DFT results

At the PET-OMAD-S (machine-learned potential) level, Cs2TlCl5 [I4mm] (remark: without LO-TO splitting) shows a highest-frequency Γ mode without LO–TO splitting of 274 1/cm.